At the PBE level, the scandium indium aluminum nitride Sc2InAlN4 (#47) shows a first-shell N bond distance (max.) of 2.366 Å. According to PET-OMAD-S (machine-learned potential), ZrTi3Si3Ge (#6) (under biaxial strain of +1.5% in the (010) plane) has a strain energy of 5.325 meV atom⁻¹ and a ⟨σ_∥⟩ (tension positive) of 3.563 GPa.